{"compound": "BaZr(BO3)2", "space_group": "#167", "method": "r2SCAN with the gap of HSE06, with independent particles", "highest principal refractive index at 633 nm": 1.82}
{"compound": "K4ZnW3O12", "space_group": "#19", "system": "gap: HSE06, wavelength: 633, height: 127", "method": "r2SCAN with the gap of HSE06, with independent particles", "highest principal refractive index at 633 nm": 1.65}